{"formula": "Sr8PdAu2", "sg": "C2/m", "xc": "r²SCAN", "C11 [GPa]": 35.6, "C12 [GPa]": 17.6, "C13 [GPa]": 13.8, "C22 [GPa]": 32.3, "C23 [GPa]": 14.9, "C33 [GPa]": 33.9}
{"formula": "Sr2BiSbO6", "sg": "P21/c", "xc": "r²SCAN", "C11 [GPa]": 204, "C12 [GPa]": 115, "C13 [GPa]": 85.6, "C22 [GPa]": 214, "C23 [GPa]": 81.6, "C33 [GPa]": 231}
{"formula": "Pt8B2P", "sg": "C2/m", "xc": "r²SCAN", "C11 [GPa]": 268, "C12 [GPa]": 170, "C13 [GPa]": 178, "C22 [GPa]": 254, "C23 [GPa]": 171, "C33 [GPa]": 232}
{"formula": "CuPdTeO6", "sg": "C2/c", "xc": "r²SCAN", "C46 [GPa]": -11.2}
{"formula": "Ba3Ni6V2O8(AsO4)4", "sg": "P1", "xc": "r2SCAN+U", "C24 [GPa]": 14.1, "C25 [GPa]": -0.6, "C26 [GPa]": -0.2, "C34 [GPa]": 15.6, "C35 [GPa]": 1.0, "C36 [GPa]": -1.6}
{"formula": "MnAs2S4", "sg": "C2/m", "xc": "r2SCAN+rVV10", "C46 [GPa]": -0.7}
{"formula": "Pt2InSi2", "sg": "C2/m", "xc": "r²SCAN", "C11 [GPa]": 196, "C12 [GPa]": 103, "C13 [GPa]": 110, "C22 [GPa]": 307, "C23 [GPa]": 92.3, "C33 [GPa]": 243}
{"formula": "TbCoGe", "sg": "Pnma", "xc": "r²SCAN", "C44 [GPa]": 74.9, "C55 [GPa]": 58.5, "C66 [GPa]": 70.1}
{"formula": "CaRhIn", "sg": "Pnma", "xc": "r²SCAN", "C44 [GPa]": 33.8, "C55 [GPa]": 25.2, "C66 [GPa]": 25.2}
{"formula": "Ta5GeSi2", "sg": "I4/mcm", "xc": "r²SCAN", "C11 [GPa]": 424, "C12 [GPa]": 119, "C13 [GPa]": 141, "C33 [GPa]": 376, "C44 [GPa]": 144, "C66 [GPa]": 131}
{"formula": "ordered TiGa0.25Al0.75", "sg": "Pmmm", "xc": "r²SCAN", "C11 [GPa]": 189, "C12 [GPa]": 85.3, "C13 [GPa]": 87.0, "C22 [GPa]": 168, "C23 [GPa]": 81.4, "C33 [GPa]": 189}
{"formula": "Ba2(C3O3N3)(OCN)", "sg": "P-1", "xc": "r²SCAN", "C24 [GPa]": -19.0, "C25 [GPa]": -2.2, "C26 [GPa]": 3.1, "C34 [GPa]": 1.4, "C35 [GPa]": 1.7, "C36 [GPa]": 5.7}